Simulation summary

Crystal & System & Method & Remark & Energy relative to AbBcA BaCcB stacking [meV per unit cell] & Interlayer spacing between the facing atomic planes [Å] \\
\hline
a bilayer of α-In2Se3 (fourfold side up) on α-In2Se3 (fourfold side down) in AbBcA AcBbA stacking & at -2% biaxial strain, sites lettered from the bottom, anions in capitals & DFT (LDA) & not checked against measurements; a layer's own planes slip at some shifts, so it may keep its form only by symmetry & 89.51 & 3.703 \\